Calculated properties

perovskite-type SrTiO3 in which barium replaces 1 of the strontium atoms in 4 formula units, (001) film clamped to the lattice of SrMoO3, space group Pmm2, pseudocubic axes a ≤ b by PBEsol on r²SCAN+rVV10 geometries (remark: this method missed its lab check; for one orientation of the dopants) → optical dielectric constant along the a axis 5.92, electronic dielectric constant ε∞ along b 5.92, high-frequency dielectric constant along c 6.27
perovskite SrTiO3 with 1 Zn and 2 Nb both substituting for Ti per 4 formula units, most favorable arrangement found, cell and ions relaxed, space group P1, referred to pseudo-cubic axes a ≤ b ≤ c by GGA-PBEsol (remark: the same calculation in PBEsol on the r2SCAN+rVV10 structure missed its lab check) → optical dielectric constant along the a axis 5.28, electronic dielectric constant ε∞ along b 5.26, high-frequency dielectric constant along c 5.23